First-principles data

At the DFT (r2SCAN) level, tetragonal GeSi3 (#115) (+3.6% biaxial strain parallel to (110), zero out-of-plane strain) shows a strain energy per atom of 33.11 meV atom⁻¹ and a half-trace of the in-plane stress tensor (compression negative) of 6.662 GPa. At the DFT-PBE level, diamond (C) (ε_biax = -0.8% in the (001) plane) shows a strain energy per atom of 2.661 meV atom⁻¹ and a half-trace of the in-plane stress tensor (compression negative) of -9.463 GPa. According to EAM (force field), D022 TiAl3 (I4/mmm) (+0.8% uniaxial strain along [001]) (remark: doubtful: it relaxed to a cell whose proportions differ from the given one's by over 8%) has a strain energy per atom of 0.269 meV atom⁻¹ and a uniaxial stress (+ tensile, − compressive) of 0.650 GPa. At the DFT-PBEsol level, wurtzite ZnS (ε_biax = +1.5% in the (0001) plane) shows a strain energy per atom of 3.617 meV atom⁻¹ and a half-trace of the in-plane stress tensor (compression negative) of 2.270 GPa. According to DFT (LDA), tetragonal Pb2SnS2Se (#139) (ε_biax = +1.5% in the (001) plane) has a strain energy per atom of 5.394 meV atom⁻¹ and a half-trace of the in-plane stress tensor (compression negative) of 2.262 GPa. At the DFT (r2SCAN) level, Ga-I (uniaxial strain ε = +1% along [100]) (remark: doubtful) shows a strain energy per atom of 0.461 meV atom⁻¹. According to PET-OMat-S (machine-learned potential), rock-salt HfN (uniaxial strain ε = +1.6% along [110]) has a strain energy per atom of 2.806 meV atom⁻¹ and a uniaxial stress (+ tensile, − compressive) of 4.795 GPa. At the PET-OMAD-S+D3(BJ) (machine-learned potential) level, rock-salt NaF (#225) (+2% strain along [111], no Poisson relaxation) shows a strain energy per atom of 1.352 meV atom⁻¹ and a uniaxial stress (+ tensile, − compressive) of 1.765 GPa. At the PET-MAD-S 1.6 (machine-learned potential) level, B1 TiC (uniaxial strain ε = -0.5% along [111]) shows a strain energy per atom of 0.345 meV atom⁻¹ and a uniaxial stress (+ tensile, − compressive) of -2.099 GPa. At the PBE+D3 level, cubic AlSb (#216) (uniaxial strain ε = -3% along [110]) shows a strain energy per atom of 6.908 meV atom⁻¹ and a uniaxial stress (+ tensile, − compressive) of -2.484 GPa. According to DFT-PBEsol, tetragonal PbTiO3 (#99) (ε_biax = +2% in the (001) plane) has a strain energy per atom of 5.524 meV atom⁻¹ and a half-trace of the in-plane stress tensor (compression negative) of 3.885 GPa. At the GFN1-xTB (tight binding) level, zinc-blende AlP (ε_biax = +3% in the (001) plane) shows a strain energy per atom of 11.13 meV atom⁻¹ and a half-trace of the in-plane stress tensor (compression negative) of 2.674 GPa. At the rigid-ion Morse (force field) level, rhombohedral BaTiO3 (ε_biax = +0.5% in the (0001) plane) (remark: doubtful) shows a strain energy per atom of 0.728 meV atom⁻¹ and a half-trace of the in-plane stress tensor (compression negative) of 1.827 GPa. According to PET-OMAD-S (machine-learned potential), zinc-blende BP (uniaxial strain ε = +0.5% along [111]) has a strain energy per atom of 0.293 meV atom⁻¹ and a uniaxial stress (+ tensile, − compressive) of 1.692 GPa. According to GFN1-xTB (tight binding), hexagonal SiSn (#187) (-2.4% biaxial strain parallel to (0001), zero out-of-plane strain) has a strain energy per atom of 15.79 meV atom⁻¹ and a half-trace of the in-plane stress tensor (compression negative) of -4.091 GPa. At the PET-OMat-S (machine-learned potential) level, fluorite-type PtGa2 (#225) (strained +2.25% in shear between [110] and [001]) shows a strain energy per atom of 0.643 meV atom⁻¹ and a tangential stress of 0.519 GPa. At the DFT-PBEsol level, tetragonal NaZnAs (#129) (ε_biax = -0.75% in the (001) plane) shows a strain energy per atom of 0.922 meV atom⁻¹ and a half-trace of the in-plane stress tensor (compression negative) of -0.800 GPa. At the CHGNet 0.3.0+D3(BJ) (machine-learned potential) level, trigonal BaAlGeH (#156) (ε_biax = -2% in the (0001) plane) shows a strain energy per atom of 4.432 meV atom⁻¹ and a half-trace of the in-plane stress tensor (compression negative) of -1.678 GPa. At the Vashishta (force field) level, zinc-blende InP (#216) (ε_biax = -0.5% in the (001) plane) shows a strain energy per atom of 0.378 meV atom⁻¹ and a half-trace of the in-plane stress tensor (compression negative) of -0.482 GPa. According to WC, beta-Mg2Si (uniaxial strain ε = -1.5% along [001]) has a strain energy per atom of 1.784 meV atom⁻¹ and a uniaxial stress (+ tensile, − compressive) of -1.752 GPa. According to DFT-PBEsol, lithium niobite (LiNbO2) (ε_biax = -1.5% in the (0001) plane) has a strain energy per atom of 7.937 meV atom⁻¹ and a half-trace of the in-plane stress tensor (compression negative) of -8.696 GPa. At the PET-OMAD-S (machine-learned potential) level, tetragonal Li2CN2 (#139) (uniaxial strain ε = +1% along [001]) shows a strain energy per atom of 0.352 meV atom⁻¹ and a uniaxial stress (+ tensile, − compressive) of 0.989 GPa. At the MACE-MPA-0 (machine-learned potential) level, hexagonal BaAu2 (#191) (ε_biax = +0.5% in the (10-10) plane) shows a strain energy per atom of 0.223 meV atom⁻¹ and a half-trace of the in-plane stress tensor (compression negative) of 0.241 GPa. At the bond-order (force field) level, hexagonal ZnTe (#186) (+2.4% strain along [0001], no Poisson relaxation) shows a strain energy per atom of 4.424 meV atom⁻¹ and a uniaxial stress (+ tensile, − compressive) of 2.064 GPa.